First-principles data

Formula & Method & Remark & Adatom migration barrier for hopping in the most favorable direction [eV] \\
\hline
a single Ru adatom on Cu(100) with a quarter monolayer of C & r²SCAN+rVV10 & not checked against measurements; the adatom is metastable, as it's lower once it enters or rearranges the surface; the added element's arrangement is assumed & 0.424 \\